DFT results

Formula & Space group & Case & experiment & Method & Remark & Result \\
\hline
molybdenum & - & (111) surface, 6.4 Å film & Mo (Im-3m): mean surface energy 1.96 J/m² (at melting point) & LDA (VWN) & doubtful: it includes the strain energy of another functional's geometry & surface energy 3.60 J/m² \\
WMo & Cmmm & (010) surface, 11.1 Å film & - & DFT (PBEsol) & - & surface energy 3.36 J/m² \\
orthorhombic ordered W0.5Mo0.5Te2 & Pmma, #51 & - & - & hybrid DFT (HSE06) & - & calculated smallest direct gap 1.274 eV \\
orthorhombic MgZn2O3 & Pmm2, #25 & lanthanum atom occupying a magnesium lattice site (La_Mg), 1 in 8 & - & SevenNet-0 (machine-learned potential) & - & substitution energy -0.32 eV \\